{"compound": "isolated slab with 6 metal-atom layers built from bulk P21/c Hf0.5Zr0.5O2 in the (001) orientation", "system": "hafnium and zirconium occupying alternate planes, 1 HF added to each face of the 27 Å² cell", "method": "r2SCAN+rVV10", "remark": "not checked against measurements; sensitive to the arrangement of H", "average bond length of 2-fold coordinated F at the surface with the higher vacuum level [Å]": 2.13, "⟨q_Bader⟩ of F bound to 2 cations at the higher-E_vac surface [e]": -0.76, "average bond length of 2-fold coordinated O at the surface with the higher vacuum level [Å]": 1.99, "⟨q_Bader⟩ of O bound to 2 cations at the higher-E_vac surface [e]": -1.22, "average bond length of 3-fold coordinated O at the surface with the higher vacuum level [Å]": 2.11, "⟨q_Bader⟩ of O bound to 3 cations at the higher-E_vac surface [e]": -1.32}
{"compound": "polar o-phase (Pca21) ZrO2 (111) film with 5 layers of metal ions and vacuum on both sides", "system": "polar axis ∥ c, 1×2 cell (92 Å²), F⁻ added on the (+) face and O→F substitution on the (−) face, 3 each per cell", "method": "r2SCAN+rVV10", "remark": "not checked against measurements", "average bond length of 2-fold coordinated F at the negative polar surface [Å]": 2.18, "mean atoms-in-molecules (AIM) charge per F atom bonded to 2 cations at the negative (P−) polar face [e]": -0.79, "average bond length of 2-fold coordinated O at the negative polar surface [Å]": 2.00, "mean atoms-in-molecules (AIM) charge per O atom bonded to 2 cations at the negative (P−) polar face [e]": -1.27, "average bond length of 3-fold coordinated O at the negative polar surface [Å]": 2.16, "mean atoms-in-molecules (AIM) charge per O atom bonded to 3 cations at the negative (P−) polar face [e]": -1.33}
{"compound": "unsupported 6-cation-layer slab model of the rutile (P42/mnm) TiO2 (100) surface", "system": "2×2 cell, with 1 × (O replaced by 2 F) on each face per 54 Å² cell", "method": "r2SCAN+rVV10", "remark": "not checked against measurements", "average bond length of 2-fold coordinated F at the surface with the higher vacuum level [Å]": 2.00, "⟨q_Bader⟩ of F bound to 2 cations at the higher-E_vac surface [e]": -0.72, "average bond length of 2-fold coordinated O at the surface with the higher vacuum level [Å]": 1.82, "⟨q_Bader⟩ of O bound to 2 cations at the higher-E_vac surface [e]": -1.05, "average bond length of 3-fold coordinated O at the surface with the higher vacuum level [Å]": 2.05, "⟨q_Bader⟩ of O bound to 3 cations at the higher-E_vac surface [e]": -1.25}